Calculated properties

compound & symmetry & case & method & computed minimum direct band gap [eV] \\
\hline
trigonal Hf2SnSSe5 & P3m1, no. 156 & ε = +2.4% along [11-20], all other strain components zero & vdW-DF2 & 0.852 \\